Simulation summary

Compound & Symmetry & Case & Functional & Remark & Result \\
\hline
hydroxylated (0001) surface of α-Al2O3 with a bridging OH density of 15.3 nm⁻² & - & C atom (in C10H24N3W; bonded to N and 3 C; one of 2 alike) of the adsorbed product of the step O-H* + W(NtBu)2(NMe2)2 → O-W(NtBu)2(NMe2)* + HNMe2, surface coverage 0.73 nm⁻² & PBEsol ΔSCF on r²SCAN+rVV10 geometries & not checked against measurements; the product may have lower forms & core-level C 1s binding-energy shift (relative to C bonded to N and 3 C in gaseous W(NtBu)2(NMe2)2) -1.32 eV \\
α-cristobalite SiO2(101) with 4.9 single silanols per nm² & - & O atom (in C8H24N4O3Ta; bonded to C, O and Ta) of the adsorbed product of the step O-Ta(NMe2)4* + O3 → O-Ta(NMe2)3(NMeCH2-OOOH)* (earlier: Ta(NMe2)5 binds at O-H and loses NMe2 as HNMe2), coverage 0.61 per nm² & r²SCAN on r²SCAN+rVV10 geometries & the product may have lower forms; less sure, as electrons probably drifted into a level that the hole pulls down & Bader charge of O (with the core hole, counting its charge) -0.39 e; adsorbate's gain of Bader electrons with the core hole (which overstates the charge transfer) 0.09 \\
(10-12) twin boundary of WC-structure TaN doped with F on an interstitial site & - & 0.69 nm² per solute atom & RPBE & not checked against measurements & segregation energy from an interstitial site in bulk TaN (negative if bound) (most stable site) -3.17 eV \\
oxygen-deficient, lanthanum-doped HfO2 in the polar Pca21 structure (compensating vacancies on 3.12% of O sites, dopants on 12.5% of cation sites and filling adjacent cation layers one by one along the c axis) & - & no applied stress, Hf28La4O62 model cell, single-domain crystal, axis convention: 1 the longest axis, 3 parallel to P on the fluorite-referenced branch & HSE06 & not checked against measurements; the polar phase is strongly distorted & piezoelectric constant e33 -0.93 C/m²; piezoelectric constant e31 -0.66 C/m²; piezoelectric constant e32 -0.81 C/m²; piezoelectric constant e15 -0.04 C/m²; piezoelectric constant e24 0.40 C/m² \\
BP (F-43m) at 3.12% C occupancy of the P site (1.3×10²¹ C atoms per cm³) & - & periodic charge-neutral doping, pristine r2SCAN lattice constants, SOC not included & TASK on r²SCAN geometries & the same calculation in HSE06 missed its lab check & theoretical change in the band gap (undoped host with as many holes in jellium) 0.020 eV; optical effective mass (undoped host with as many holes in jellium) 0.374 m_e; unscreened plasma energy (undoped host with as many holes in jellium) 2.22 eV \\
surface reaction HI(a) → H(a) + I(a) over Si-terminated CoSi2(111) precovered by I at 7.2 per nm² & - & in-plane cell area 1.12 nm² & RPBE//rev-vdW-DF2 & the reactant is unbound in this method, so this means little & activation barrier from the adsorbed reactant 0.25 eV \\
HfO2(-111) (monoclinic, clean surface) & - & Ge atom (in Cl3Ge; bonded to 3 Cl, and to O of the surface) of reacted GeCl4 (split into Cl3Ge (on Hf and O) and Cl (on Hf)), surface coverage 0.76 nm⁻² & PBEsol ΔSCF on r²SCAN+rVV10 geometries & not checked against measurements; a 3p hole stands in for the 3d one; other products may be lower; less sure, as electrons probably drifted into a level that the hole pulls down & core-level Ge 3d5/2 binding-energy shift (relative to Ge bonded to 4 Cl in gaseous GeCl4) -1.20 eV \\
Janus MoSSe homobilayer with atomic sequence Se-Mo-S-S-Mo-Se and stacking sequence AbA BcB from bottom to top & - & strain: +4% biaxial, stacking order: bottom → top, anions: uppercase & LDA & not checked against measurements; rough, as the gap is nearly or fully closed & valence band maximum relative to the vacuum above -4.634 eV; conduction band minimum relative to the vacuum above -4.506 eV \\
hydroxylated h-La2O3(0001) with 10.0 OH/nm² & - & reaction O-AlMeCl* + H2O → O-AlCl(OH)* + CH4 (co-reactant's ligand exchange; following O-H* + AlMe2Cl → O-AlMeCl* + CH4; the grafted Al is bonded to one O and one OH of the surface), A = 1.20 nm² per surface cell & HSE06-D3(BJ)//r²SCAN+rVV10 & not checked against measurements & adsorption energy before reaction (negative if bound) -0.86 eV; reaction energy (from the separated reactants to the separated products) -1.40 eV; reaction energy (from the separated reactants to the separated products, at the best site found) -1.47 eV; reaction energy (from the separated reactants to the adsorbed products, before desorption) -1.59 eV; desorption energy of the gaseous product 0.20 eV \\
amorphous In-Ga-Zn oxide (In:Ga:Zn = 1:3:2) & - & O atom (bonded to 2 In and 1 Ga; 3.21 Å from the defect) at interstitial H (charge +1; as a hydroxyl; nearest metals Ga at 2.5 Å, Ga at 2.5 Å, Ga at 3.3 Å, Zn at 3.4 Å and Ga at 3.5 Å) & LAK on r²SCAN geometries & such values missed their lab check; a learned potential made the glass & quadrupole coupling C_Q of ¹⁷O 5.21 MHz \\
gaseous C5Me5 & - & name: pentamethylcyclopentadienyl radical & binary-encounter-Bethe (BEB) theory on G0W0 levels//ωB97X-D3(BJ) & not checked against measurements & total electron-impact ionization cross section at 50 eV 26.2 Å²; total electron-impact ionization cross section at 70 eV 27.4 Å²; total electron-impact ionization cross section at 100 eV 26.4 Å²; total electron-impact ionization cross section at 200 eV 20.6 Å²; total electron-impact ionization cross section at 500 eV 11.9 Å²; total electron-impact ionization cross section at 1000 eV 7.18 Å² \\
clean Ir(111) surface & - & Sn atom (bonded to Ir of the surface) of intact adsorbed SnCl4, surface coverage 0.98 nm⁻² & r²SCAN+rVV10 & partly dissociated, with a bond stretched by over 18%; at best metastable, as a reacted form is lower & bond length Sn-Ir (to the surface) 2.64 Å; height above the adsorbate-free surface's top heavy atom 2.6 Å \\
reaction Si3H8* → SiH3SiH2* + SiH3* on Si-terminated tetragonal MoSi2(112) precovered with 3.6 (Cp) per nm² & - & in-plane cell area 1.65 nm² & harmonic transition-state theory on RPBE//rev-vdW-DF2 & the barrier may be too high, as the path starts above the reactants' lowest state; the layer rearranges into a higher form than its reference, and a lower one may exist; the search may have missed a lower arrangement of the layer & log10 of the reaction probability per collision from the gas (300 °C, if the layer doesn't block it) -31.5 \\
product complex of the gas-phase ligand exchange Rh(C2H4)2(acac) + Si2H6 → RhH(C2H4)2 + CH3C(O)CHC(CH3)OSiH2SiH3 & - & singlet; acac: acetylacetonate & r²SCAN-D4//ωB97X-D3(BJ) & not checked against measurements & enthalpy at 298 K relative to the separated reactants -86.8 kJ/mol \\
the reaction WF6* + SiH3* → WF5* + SiH3F* on W(110) & - & - & rev-vdW-DF2 & this method puts whole depositions too far uphill; an adsorbed state has a lower form, perhaps behind a barrier & reaction energy (each species adsorbed separately) -2.30 eV \\
shorted MIM capacitor with a wurtzite Al0.67Sc0.33N(0001) dielectric and Al(111) electrodes & - & 8 cation planes thick, ordered alloy with zigzag chains of the rarer cation, fcc Al strained to fit the film, abrupt single-domain model, polarized from bottom to top, with one N vacancy in the layer of cation plane 4 from the bottom, one per 55 Å², neutral cell, planes counted from the interface that the polarization points away from & r²SCAN+rVV10 & not checked against measurements; an electrode reconstructed & mean cation Bader charge in cation plane 1 2.21 e; mean cation Bader charge in cation plane 2 2.23 e; mean cation Bader charge in cation plane 3 2.17 e; mean cation Bader charge in cation plane 4 2.02 e; mean cation Bader charge in cation plane 5 2.23 e; mean cation Bader charge in cation plane 6 2.22 e \\
HfSiO4 & I41/amd & F on O's site next to P on Si's site, in its lowest form at each charge & r²SCAN & not checked against measurements & relaxation volume (charge 0) 2.1 Å³; slope of the formation energy with tensile biaxial strain in the (001) plane (charge 0) 12 meV/%; slope of the formation energy with tensile strain under uniaxial stress along [100] (charge 0, minimum over orientations) -7 meV/%; slope of the formation energy with tensile strain under uniaxial stress along [100] (charge 0, maximum over orientations) 19 meV/% \\
the aqueous cleavage of the In-O bond of [In(OH)3-OSi(OH)3]⁻ (a cluster model of a silicate of In) by HCl & - & 3 further explicit waters, etchant at 1 mol/L, its parts already together, a path on which the metal first binds the new group & LC-ωPBE-D3(BJ)/SMD//B3LYP-D4 & this method missed its lab check; the change with temperature is unreliable; the metal has fewer neighbors than in many solids, so may react far more easily than its film; the metal may hold too few waters; ωB97M-V's barriers on metals are below measured ones; forms with a further bridge, which can be much lower, were left out & log10 of the Eyring rate per bond in s⁻¹ (80 °C, 1 mol/L of preassociated etchant) 9.5 \\
Ni (nickel) & No. 225 & interstitial phosphorus atom, FM, p_PH3 = p_H2 = 1 bar, compound phases excluded & RPBE & not checked against measurements & log10 of the solubility in P atoms per host atom (100 °C) -15.3; log10 of the solubility in P atoms per host atom (400 °C) -8.3; log10 of the solubility in P atoms per host atom (800 °C) -4.9 \\
β-trisilicon tetranitride & - & nitrogen vacancy defect adjacent to carbon replacing nitrogen, first N site 3-coordinate by Si, mean 1.73 Å, second N site 3-coordinate by Si, mean 1.74 Å, spin-only moments 1 μB (charge +1) and 0 μB (charge 0), charge +1 in a higher-lying local minimum & DD-r²SCAN & one charge is never the lowest (negative U); such values missed their lab check & relaxation energy (charge +1, from the geometry of charge 0) 1.04 eV; relaxation energy (charge 0, from the geometry of charge +1) 1.11 eV \\
a-In-Ga-O (cation ratio In:Ga = 1:1) & - & H atom (neighbours Ga at 1.54 Å (which has 3 O), In at 2.02 Å (6 O); nearest O at 2.27 and 2.38 Å) at an O vacancy with one H 3.2 Å away (charge -1; as H on metal; the missing O was bonded to 1 In and 2 Ga; the metals nearest to the vacant site are In at 1.7 Å, Ga at 1.7 Å, Ga at 2.2 Å, Ga at 2.6 Å and Ga at 3.5 Å) & LAK on r²SCAN geometries & such values missed their lab check, which had only other elements; a learned potential made the glass; metals trap two of the electrons, and in HSE06 such forms are almost never as stable as charge +1; includes a lasting rearrangement of the glass & quadrupole coupling C_Q of ²H 0.096 MHz; field-gradient asymmetry η 0.22 \\
O interstitial in amorphous InGaZnO4 (cooling rate 3 K/ps) & - & at a site where it rests at charge 0 as a peroxide ion, with O bonded to In at 2.19 Å, In at 2.22 Å, Zn at 2.26 Å, and O bonded to Ga at 2.10 Å, Zn at 2.11 Å & DD-PBE0 & a learned potential made the glass; not checked against measurements, and a related check on crystals missed; a single hole may be bound too weakly; one site in one model & effective correlation energy U -0.39 eV \\
tetragonal rutile stannic oxide & - & aluminum replacing tin adjacent to aluminum replacing tin, lowest formation energy configuration for each q & DD-r²SCAN & not checked against measurements & relaxation volume (charge 0) -12.4 Å³ \\
initially clean Mo(110) surface with H at a coverage of 1.2 × 10¹⁴ cm⁻² & - & recoil ejection of H from the surface, outermost H atom with 3 H-Mo bonds to the surface, recoil along the outward surface normal, 0.84 nm² cell, 0 K & r²SCAN+rVV10 on r²SCAN geometries & the same calculation in r2SCAN missed its lab check on differences between elements' cohesive energies & frozen-atom removal energy (to take neutral H far away with every atom frozen) 3.19 eV \\